| Compound | Symmetry | Theory | Calculated E_gap [eV] |
|---|---|---|---|
| Ag3Pb | I4/mmm, tetragonal | r²SCAN | 0.00 |
| gadolinium(III) arsenate | I4_1/amd, tetragonal | HSE | 6.12 |
| SrCa2UN4 | Fmm2, orthorhombic | r²SCAN | 1.53 |
| In3GaO6 | R-3, rhombohedral | DD-RSH-CAM with spin-orbit coupling | 4.09 |